DFT results

1. Al₂Ni₂PtRu (P4mm), Al_Ni⁰ defect (13-fold site), 24 atoms per supercell: DFT-PBEsol density of states N(E) averaged over approximately EF ± 0.4 eV 0.762 states/eV per atom
2. Al₈InSr₅ (R-3m), In_Sr⁰ defect (18-fold site), 28 atoms per supercell: r2SCAN+D3(BJ) density of states N(E) averaged over approximately EF ± 0.4 eV 0.410 states/eV per atom
3. PrY3Cu8P8 (I4mm): DFT-PBEsol density of states N(E) averaged over approximately EF ± 0.4 eV 0.514 states/eV per atom, degree of spin polarisation around EF 52.66 %, maximum local spin moment 1.997 Bohr magnetons, mixing energy relative to YCu₂P₂ and PrCu₂P₂ in the P4/nmm structure -0.727 meV/atom
4. As₃SbTe₃ (Cm): optB88-vdW density of states N(E) averaged over approximately EF ± 0.4 eV 0.166 states/eV per atom
5. AuNi₆Zn₅ (P2/m), Au_Ni⁰ defect (next to 2 Au, 4 Ni and 6 Zn), 24 atoms per supercell: DFT (r2SCAN) density of states N(E) averaged over approximately EF ± 0.4 eV 0.376 states/eV per atom
6. bcc Fe (Im-3m), Be_Fe defect, site fraction 1/32: DFT (r2SCAN) density of states N(E) averaged over approximately EF ± 0.4 eV 0.749 states/eV per atom, degree of spin polarisation around EF -59.91 %, net spin magnetisation per cell 80.71 Bohr magnetons, maximum local spin moment 2.743 Bohr magnetons
7. Sr2PtCu3As4 (P-4m2): DFT (r2SCAN) density of states N(E) averaged over approximately EF ± 0.4 eV 0.384 states/eV per atom
8. SSe₅Sn₂Ta (Cm), Vac_Se⁰ defect (site 3 of 5), 27 atoms per supercell: r2SCAN+D3(BJ) density of states N(E) averaged over approximately EF ± 0.4 eV 0.301 states/eV per atom
9. Ge₇Hf₁₀ (P-31m), Vac_Hf⁰ defect (site 2 of 3), 34 atoms per supercell: DFT-PBEsol density of states N(E) averaged over approximately EF ± 0.4 eV 0.576 states/eV per atom
10. ordered La₄As₂.₅P₀.₅ (I-4), Zr_La defect (9-fold site), site fraction 1/16: DFT (r2SCAN) density of states N(E) averaged over approximately EF ± 0.4 eV 0.799 states/eV per atom
11. Bi₂CuZr₆ (P31m), Sb_Bi defect, site fraction 1/6: DFT (r2SCAN) density of states N(E) averaged over approximately EF ± 0.4 eV 0.750 states/eV per atom
12. AgGaSn2 (P4/mmm), Ge substituting for Sn, 25% Ge: DFT (r2SCAN) density of states N(E) averaged over approximately EF ± 0.4 eV 0.347 states/eV per atom
13. Nb6PtAl (Pm-3), Si substituting for Al, 1 in 4: hybrid DFT (HSE06) density of states N(E) averaged over approximately EF ± 0.4 eV 0.887 states/eV per atom
14. CoCu (R-3m), Au substituting for Cu (next to 3 Co and 9 Cu), 25% Au: DFT (LDA) density of states N(E) averaged over approximately EF ± 0.4 eV 0.819 states/eV per atom, degree of spin polarisation around EF -53.97 %, net spin magnetisation per cell 6.369 Bohr magnetons, maximum local spin moment 1.644 Bohr magnetons
15. PtSe₆Ta₂, Vac_Se⁰ defect (site 1 of 3) in a sheet, 27 atoms per supercell: DFT (r2SCAN) density of states N(E) averaged over approximately EF ± 0.4 eV 0.202 states/eV per atom
16. AuNiSbSn (P3m1), Ga_Sn defect, site fraction 1/9: hybrid DFT (HSE06) density of states N(E) averaged over approximately EF ± 0.4 eV 0.305 states/eV per atom
17. BaLiPdZn (R3m): MGGAC density of states N(E) averaged over approximately EF ± 0.4 eV 0.581 states/eV per atom
18. Ti3W5 (C2/m), neutral C interstitial, 24-atom cell: SOGGA density of states N(E) averaged over approximately EF ± 0.4 eV 0.844 states/eV per atom
19. Nb₅S₂ (I4/mmm), Oᵢ⁰ defect, 35 atoms per supercell: GFN1-xTB (tight binding) density of states N(E) averaged over approximately EF ± 0.4 eV 1.635 states/eV per atom
20. BaSr3Si8 (P-3m1): DFT (LDA) density of states N(E) averaged over approximately EF ± 0.4 eV 0.260 states/eV per atom, mixing energy relative to BaSi₂ and SrSi₂ in the P-3m1 structure 2.950 meV/atom
21. C38-type AlGeMn: DFT-PBEsol density of states N(E) averaged over approximately EF ± 0.4 eV 0.564 states/eV per atom, degree of spin polarisation around EF -40.64 %, G_VRH 65.23 GPa, Hill Young's modulus EH 168.9 GPa, elastic stiffness constant C11 191.8 GPa, elastic stiffness constant C12 126.1 GPa
22. AuBaMg₂Pt (I4mm), Cᵢ⁰ defect, 25 atoms per supercell: mBEEF density of states N(E) averaged over approximately EF ± 0.4 eV 0.389 states/eV per atom
23. TaW₇ (Pm-3): rev-vdW-DF2 density of states N(E) averaged over approximately EF ± 0.4 eV 0.555 states/eV per atom
24. Au₃Mg₂Sc₂Zn (P-4m2): DFT-PBEsol density of states N(E) averaged over approximately EF ± 0.4 eV 0.489 states/eV per atom